Calculated properties

Within GGA-PBEsol, SrVNO2 (Ima2) is found to have a minimum optical phonon frequency ω_min at the Γ point (imaginary modes negative) of -37.72 1/cm. Within r²SCAN, NbV2Zn3 (C2/m) is found to have a calculated density of 7.623 g/cm^3, a nearest-neighbor distance averaged over all atoms of 2.635 Å, a lattice constant a of 8.812 Å, a b-axis lattice constant of 3.769 Å, a length of lattice vector c of 5.496 Å and a lattice angle β of the conventional cell of 111.1 °. Within GGA-PBEsol, Na3LuCl6 (R3) is found to have a minimum optical phonon frequency ω_min at the Γ point (imaginary modes negative) of 73.04 1/cm, an ε∞ (isotropic average) of 2.722, an isotropically averaged refractive index n(λ → ∞) of 1.650 and a birefringence (ne − no) of 0.001. Within optB88-vdW, Cu2ZnHfSe4 (I-42m) (remark: doubtful) is found to have an electron band mass of 0.57 m₀. Within r²SCAN, BaScMg (Imma) is found to have an electron-phonon interaction constant lambda of 0.492 and a 300 K electron mean free path of 2.378 nm. Within r²SCAN, Sc2AgGa3 (P3m1) is found to have a formation enthalpy of -0.57 eV/atom. C54 niobium disilicide was studied in AM05, where its density of electronic states g(E) within roughly 0.2 eV on either side of the Fermi level equals 0.333 states/eV per atom. In3AlP3As (Cm) was studied in GGA-PBEsol (remark: without LO-TO splitting), where its highest optical phonon frequency at Γ equals 409 1/cm. Within GGA-PBEsol, RbNaS (P4/nmm) (under uniaxial strain of -1% in the [001] direction) is found to have a strain averaged over the two transverse directions of 0.356 %. Within HSEsol, MoVS3Se (P3m1) is found to have a net spin moment of 0.17 μB/atom. Within rVV10, AgGaP2Se2S4 (P1) is found to have a formation enthalpy of -0.32 eV/atom. Within LDA, ScIn2YN4 (C2/m) is found to have a volume per atom of 12.4 Å^3/atom. BiSbS2Te (Cm) was studied in PBEsol+D3 (remark: doubtful: it includes the strain energy of another functional's geometry), where its Bi2S2Te–Sb2S2Te mixing energy (R3m endmembers as reference) equals 1.403 meV per atom. Within GGA-PBEsol, BiSbV2O8 (P2) (remark: without LO-TO splitting) is found to have a highest optical phonon frequency at Γ of 882 1/cm. Within PET-OMAD-S (machine-learned potential), La2PtPd (Fm-3m) is found to have a minimum optical phonon frequency ω_min at the Γ point (imaginary modes negative) of 31.72 1/cm. Sc4Ag4AlIn3 (Imm2) was studied in LDA (remark: doubtful: it includes the strain energy of another functional's geometry), where its ScAgIn–ScAgAl mixing energy (P-6m2 endmembers as reference) equals 2.057 meV per atom. ScFe4Au (F-43m) was studied in GGA-PBEsol, where its bulk modulus B equals 163 GPa. Within PET-OMat-S (machine-learned potential), BeAg2SiS4 (I-4) is found to have a Voigt–Reuss–Hill shear modulus of 23.18 GPa, a polycrystalline Young's modulus (Hill) of 62.48 GPa, an elastic stiffness coefficient c11 of 97.45 GPa, an elastic stiffness coefficient c12 of 59.58 GPa, an elastic stiffness coefficient c13 of 55.83 GPa and an elastic stiffness coefficient c33 of 81.37 GPa. Mo6PtCu (Pm-3) was studied in LDA (remark: doubtful: it includes the strain energy of another functional's geometry), where its formation enthalpy equals -0.01 eV/atom. Ba4CuAuO4Cl2 (C2/m) was studied in HSE06, where its highest phonon frequency at q = 0 for the cell used in the calculation equals 618.1 1/cm and its Ba2AuO2Cl–Ba2CuO2Cl mixing energy (R-3m endmembers as reference) equals 0.730 meV per atom. Cs2Hg3Zr2S8 (P-1) was studied in GGA-PBEsol, where its direction-averaged hole mass mh (harmonic mean) equals 2.618 m₀, its Voigt–Reuss–Hill shear modulus equals 7.35 GPa, its polycrystalline Young's modulus (Hill) equals 19.11 GPa, its Poisson's ratio (Hill) equals 0.300 and its polycrystalline longitudinal elastic wave velocity vl equals 2.251 km s⁻¹. Within r2SCAN0, HgTl2PbCl4 (C2/m) (-3% biaxial strain in the (100) plane) is found to have a theoretical smallest direct gap of 3.997 eV. Sc6SiGeC2 (Fm-3m) (-0.8% (001) biaxial strain) was studied in HSE06 (remark: without LO-TO splitting), where its highest optical phonon frequency at Γ equals 612 1/cm. Ta2Zr3 (Fmmm) (fixed Ta2Nb3 cell) was studied in GGA-PBEsol (remark: without LO-TO splitting), where its highest optical phonon frequency at Γ equals 180 1/cm. Within GGA-PBEsol, MgYPt4 (F-43m) is found to have a Poisson's ratio (Hill) of 0.316, a polycrystalline longitudinal elastic wave velocity vl of 4.492 km s⁻¹, a shear sound speed (polycrystalline) of 2.330 km s⁻¹ and a Debye temperature from elastic wave velocities of 298.5 K. Within HSE12s, Fe6Co4NiPd (C2/m) (remark: doubtful: the cell isn't fully relaxed) is found to have a density of electronic states g(E) within roughly 0.4 eV on either side of the Fermi level of 0.213 states/eV per atom, a spin polarisation in the vicinity of the Fermi level of 3.09 % and a maximum local spin moment of 3.646 μB. Within rVV10, HfZrPtTe6 (P3m1) is found to have a formation enthalpy of -0.64 eV/atom. Ba2SeS2 (C2/m) was studied in r2SCAN+D4, where its formation enthalpy equals -1.95 eV/atom. Within GGA-PBEsol, Cs4Sr4P2BiAs (I4mm) is found to have a theoretical energy gap of 1.06 eV. Within r²SCAN, Sr2Ru4Si3Ge (Amm2) (remark: without LO-TO splitting) is found to have a highest optical phonon frequency at Γ of 419 1/cm. Within GGA-PBEsol, CuPd (P3m1) is found to have a basal-plane resistivity scaling figure of merit (ρ0λ) of 6.481 10⁻¹⁶ Ω m² and a ρ0λ along c of 13.91 10⁻¹⁶ Ω m². Within rVV10, nickel germanide (P4/nmm) (biaxially strained by -4.5% in the (110) plane, cell otherwise fixed) is found to have a density of electronic states g(E) within roughly 0.2 eV on either side of the Fermi level of 0.334 states/eV per atom, a Fermi velocity averaged over the Fermi surface of 5.519 10⁵ m/s, an energy difference ΔE with respect to the unstrained lattice of 67.89 meV per atom and an average in-plane normal stress (+ tensile, − compressive) of -20.25 GPa.